DFT results

| Compound | Space group | Theory | Remark | Result | lab value |
|---|---|---|---|---|---|
| TaTiSi2C4 | P3m1 | MACE-MPA-0 (machine-learned potential) | - | shear modulus (Hill average) 78.37 GPa; Young's modulus (Hill average) 204.0 GPa; elastic constant C11 291.8 GPa; elastic constant C12 114.7 GPa; elastic constant C13 95.04 GPa; elastic constant C33 349.1 GPa | - |
| tetragonal BaSr3Sn4O12 | No. 123 | rigid-ion Morse (force field) | - | shear modulus (Hill average) 92.32 GPa; Young's modulus (Hill average) 231.0 GPa; elastic constant C11 281.7 GPa; elastic constant C12 91.97 GPa; elastic constant C13 90.90 GPa; elastic constant C33 282.1 GPa | - |
| orthorhombic TiFe2Co2Au | No. 44 | MACE-MPA-0 (machine-learned potential) | - | shear modulus (Hill average) 74.01 GPa; Young's modulus (Hill average) 195.4 GPa; highest zone-centre vibration of the computed cell 260.4 cm⁻¹; energy of mixing from TiCo4Au and TiFe4Au in the F-43m structure -26.65 meV/atom; Poisson's ratio (Hill average) 0.320; longitudinal speed of sound in a polycrystal 5.278 km/s | - |
| tetragonal Ag2CoSiO4 | No. 121 | SevenNet-0 (machine-learned potential) | - | shear modulus (Hill average) 20.20 GPa; Young's modulus (Hill average) 56.97 GPa; elastic constant C11 117.8 GPa; elastic constant C12 93.95 GPa; elastic constant C13 92.35 GPa; elastic constant C33 169.4 GPa | - |
| monoclinic ZnIn2Te2Se2 | No. 5 | SevenNet-0 (machine-learned potential) | - | shear modulus (Hill average) 11.24 GPa; Young's modulus (Hill average) 29.34 GPa; Poisson's ratio (Hill average) 0.305; longitudinal speed of sound in a polycrystal 2.757 km/s; transverse speed of sound in a polycrystal 1.460 km/s; elastic Debye temperature 153.3 K | - |
| tetragonal Nb8Cr | No. 139 | SevenNet-0 (machine-learned potential) | - | shear modulus (Hill average) 8.43 GPa; Young's modulus (Hill average) 24.88 GPa; elastic constant C11 202.7 GPa; elastic constant C12 149.6 GPa; elastic constant C13 156.7 GPa; elastic constant C33 216.2 GPa | - |
| orthorhombic CaSc2O4 | No. 63 | PET-OMAD-S (machine-learned potential) | - | shear modulus (Hill average) 86.67 GPa; Young's modulus (Hill average) 218.4 GPa; Poisson's ratio (Hill average) 0.260; longitudinal speed of sound in a polycrystal 8.234 km/s; transverse speed of sound in a polycrystal 4.688 km/s; elastic Debye temperature 684.0 K | - |
| cubic BaSrWAlO6 | No. 216 | PET-MAD-S 1.6 (machine-learned potential) | - | shear modulus (Hill average) 104.4 GPa; Young's modulus (Hill average) 262.4 GPa; highest zone-centre vibration of the computed cell 811.5 cm⁻¹; energy of mixing from Ba2WAlO6 and Sr2WAlO6 in the Fm-3m structure 8.760 meV/atom; Poisson's ratio (Hill average) 0.257; longitudinal speed of sound in a polycrystal 6.587 km/s | - |
| cubic Pd6SnPb | No. 225 | PET-OMAD-S (machine-learned potential) | - | shear modulus (Hill average) 56.58 GPa; Young's modulus (Hill average) 151.2 GPa; highest zone-centre vibration of the computed cell 193.7 cm⁻¹; energy of mixing from Pd3Pb and Pd3Sn in the Pm-3m structure 4.570 meV/atom; Poisson's ratio (Hill average) 0.336; longitudinal speed of sound in a polycrystal 4.289 km/s | - |
| rhombohedral ZnSeSC2O6F6 | No. 146 | rVV10 | - | shear modulus (Hill average) 10.84 GPa; Young's modulus (Hill average) 27.07 GPa; highest zone-centre vibration of the computed cell 1129 cm⁻¹; energy of mixing from ZnS2C2O6F6 and ZnSe2C2O6F6 in the R-3 structure 1.313 meV/atom; Poisson's ratio (Hill average) 0.248 | - |
| tetragonal AgGaTe2 | No. 122 | DFT (r2SCAN) | - | shear modulus (Hill average) 18.14 GPa; Young's modulus (Hill average) 48.16 GPa; elastic constant C11 63.11 GPa; elastic constant C12 37.96 GPa; elastic constant C13 39.32 GPa; elastic constant C33 58.79 GPa | - |
| FeCoNi | I4mm | MACE-MPA-0 (machine-learned potential) | - | shear modulus (Hill average) 71.91 GPa; Young's modulus (Hill average) 189.4 GPa; elastic constant C11 299.2 GPa; elastic constant C12 70.55 GPa; elastic constant C13 141.7 GPa; elastic constant C33 251.8 GPa | FeCoNi (Fm-3m): shear modulus = 60 GPa (polycrystal); FeCoNi (fcc, Fm-3m): Young's modulus = 162.3 GPa (tensile test) |
| orthorhombic VPSe | No. 71 | DFT (r2SCAN) | doubtful | shear modulus (Hill average) 85.67 GPa; Young's modulus (Hill average) 207.9 GPa; Poisson's ratio (Hill average) 0.214; longitudinal speed of sound in a polycrystal 6.401 km/s; transverse speed of sound in a polycrystal 3.863 km/s; elastic Debye temperature 509.9 K | - |
| trigonal RbZnAlBr6 | No. 149 | PET-OMAD-S (machine-learned potential) | - | shear modulus (Hill average) 7.46 GPa; Young's modulus (Hill average) 19.54 GPa; elastic constant C11 37.81 GPa; elastic constant C12 16.15 GPa; elastic constant C13 10.57 GPa; elastic constant C33 17.73 GPa | - |
| trigonal LuHfSbO6 | No. 149 | DFT (PBEsol) | - | shear modulus (Hill average) 77.00 GPa; Young's modulus (Hill average) 198.6 GPa; elastic constant C11 301.1 GPa; elastic constant C12 139.2 GPa; elastic constant C13 107.5 GPa | - |
| cubic Ti2NbPt | No. 225 | SevenNet-0 (machine-learned potential) | - | shear modulus (Hill average) 10.14 GPa; Young's modulus (Hill average) 29.83 GPa; elastic constant C11 182.8 GPa; elastic constant C12 170.5 GPa; elastic constant C44 14.15 GPa; Poisson's ratio (Hill average) 0.471 | - |